{"compound": "substitutional Ti on the Al sublattice at the Σ3 (112)/[1-10] STGB in L1_2 Al3Sc", "system": "Γ = 1/1.64 atoms/nm²", "method": "RPBE", "remark": "not checked against measurements", "minimum segregation energy over all sites, relative to a substitutional site in bulk Al3Sc (negative if bound) [eV]": -1.10}